* CsHS3 (space group P21): r²SCAN+rVV10 electron effective mass m* 1.20 m_e
* YPt2Au (space group I-4m2): r2SCAN DOS at EF with SOC 0.25 per eV per atom
* TiMnCo2Rh2Al2 (space group P-4m2): r²SCAN with spin–orbit coupling mL(Co) with spins along the a direction 0.027 Bohr magnetons, mL(Rh) with spins along the a direction 0.000 Bohr magnetons
* Na5CuO2(OH)2 (space group Pnma): r2SCAN Eg (r2SCAN, no SOC) 1.99 eV